Computed values

1. Sr4BiSbBr2 (space group P2/m), 1 + 1 superlattice: HSE06 average distance between Sb and its 6 nearest neighbours 3.250 Å, average distance between Bi and its 6 nearest neighbours 3.274 Å